First-principles data

MnHfAs$_2$O$_8$ (I-4m2, tetragonal) by r2SCAN+U => energy above the ground-state hull 6 meV atom⁻¹, theoretical density 6.05 g cm⁻³, formation energy E$_f$ calculated with spin–orbit coupling (SOC) -2.200 eV/atom
KBC4N4 (I41/a) by r2SCAN meta-GGA => ΔE$_f$ -0.03 eV/atom